Compound	Case	Method	Remark	E_seg relative to a substitutional site in bulk Si (negative if bound) [eV]
Cu substituting for Si at the Σ19 (331)[1-10] symmetric tilt grain boundary in diamond-cubic Si	substituting on the most open Si site, charge 0, one solute atom per 0.97 nm²	r2SCAN meta-GGA	not checked against measurements	-0.42